Calculated properties

Na$_{2}$CaO$_{2}$ [P$\bar{3}$m1] by WC → lowest optical phonon at the zone centre (negative if imaginary) 166.5 cm⁻¹
Ni$_{2}$SnO$_{4}$ [Fd$\bar{3}$m] by DFT-PBEsol (remark: not the ground state) → volume 10.9 Å³/atom
W$_{3}$Co [Pm$\bar{3}$n] by SevenNet-0 (machine-learned potential) → formation energy -0.03 eV/atom
InAl5P6 [R3] by DFT (LDA) → electron effective mass 0.32 m_e
TiMo$_{3}$Se$_{2}$Te$_{6}$ [P3m1], -2% uniaxial strain along [1-100] by rVV10 → density of states within about 0.4 eV of the Fermi level 0.355 states/eV per atom, energy relative to the unstrained cell 3.168 meV/atom, uniaxial stress, positive in tension -1.939 GPa
ordered Hg$_{0.5}$Zn$_{0.5}$Se [Pmc2$_{1}$] by DFT (LDA) → lowest optical phonon at the zone centre (negative if imaginary) 24.53 cm⁻¹
GaAsS4 [#82], P = 4.5 GPa by HSE06+BSE → binding energy of the lowest direct exciton 0.327 eV, refractive index at 589 nm with excitons 2.848
Fe2Pd4CuPt [Cmmm], at 12 GPa by DFT-r2SCAN (remark: without LO-TO splitting) → highest zone-center phonon 272 cm-1
MgCeSn [I4/mmm], +3% biaxial strain in the (100) plane by DFT-PBEsol → magnetic moment 0.32 μB/atom
CoSn$_{2}$ [I4/mcm] by DFT-r2SCAN → density of states within about 0.2 eV of the Fermi level 0.447 states/eV per atom
Ag6In [C2/m] by HISS → volume 18.2 Å³/atom
CaTi2Ir3 [P4/mmm] by DFT-PBEsol → formation energy -0.70 eV/atom
Sc4Pt4BiSb3 [P-43m] by BEEF-vdW → volume 22.4 Å³/atom
MgGaBi [F$\bar{4}$3m] by DFT-PBEsol (remark: doubtful: the gap is so narrow that the bands may be inverted) → electron effective mass 0.13 m_e
Ag3Zn [I4/mmm] by PBEsol+SOC → density of states within about 0.2 eV of the Fermi level 0.277 states/eV per atom
ScIn$_{2}$AlN$_{4}$ [Cmmm], at 6 GPa by DFT-HSE06 → lattice constant a 6.274 Å, lattice constant b 8.860 Å, lattice constant c 3.152 Å, density 6.777 g/cm³, mean distance to the nearest neighbour 2.166 Å, shortest distance from N to its first shell of neighbours 2.088 Å
Ir2PdCd3 [Cmmm] by MS0 → volume 16.3 Å³/atom
LiLuTe2 [P-3m1] by DFT-r2SCAN → mean electronic relative permittivity 7.739, long-wavelength refractive index (mean over directions) 2.782
SrGa$_{2}$Si$_{2}$ [P$\bar{3}$m1] by DFT-HSE06 → volume 22.5 Å³/atom
ordered InP$_{0.2}$As$_{0.8}$ [I$\bar{4}$m2], +2.4% biaxial strain in the (001) plane, other dimensions held by GFN1-xTB (tight binding) (remark: without LO-TO splitting) → highest zone-center phonon 310 cm-1
Fe$_{4}$Al$_{3}$ [I4/mmm] by PET-OMat-S (machine-learned potential) → elastic constant C44 112.2 GPa, Poisson's ratio (Hill average) 0.273, longitudinal speed of sound in a polycrystal 5.931 km/s, transverse speed of sound in a polycrystal 3.314 km/s, elastic Debye temperature 473.0 K
ordered In$_{0.5}$Al$_{0.5}$N [R3m], +1.6% biaxial strain in the (10-10) plane, other dimensions held by MGGAC → computed smallest direct gap 1.274 eV [measured: In0.5Al0.5N (alloy, wurtzite, P63mc): optical gap = 2.56 eV (film, sputtered on sapphire, degenerate n-type 10^20-10^21 cm-3, Burstein-Moss shifted)]
LiAlS$_{2}$ [I$\bar{4}$2d] by DFT (LDA) → hole mass (harmonic mean over directions) 0.671 m_e
AuAs$_{3}$O$_{8}$ [C2/m] by DFT-PBEsol (remark: without LO-TO splitting) → highest zone-center phonon 895 cm-1